When fluorine in an interstitial position adjacent to a magnesium dopant on a silicon site (F_i–Mg_Si) in 4H-SiC (at the h site of Si, total magnetic moment 0 μ_B for q = -1 and 1 μ_B for q = -2, metastable configuration for q = -1) is calculated with r²SCAN (remark: a lower electronic state was found; one charge is never the lowest (negative U); one vibration describes it poorly; from an extrapolated curve; such values missed their lab check), the SHR in charge state -2, from the geometry of charge state -1 is 120.

We ran r²SCAN on HSE06 geometries on an osmium dopant on a zirconium site (Os_Zr) in monoclinic ZrO2 in P21/c (charge +2, spin 1, about C1 symmetry, nucleus: O with 1 Os at 2.02 Å and 3 Zr at 2.24 to 2.39 Å, 2.02 Å from the atom with the most spin) (remark: in a test radical the isotropic part was over 25% off the all-electron value) and found that its isotropic ¹⁷O hyperfine constant A_iso is -7.86 MHz and its ¹⁷O anisotropic hfi parameter (A∥ − a)/2 is -4.67 MHz.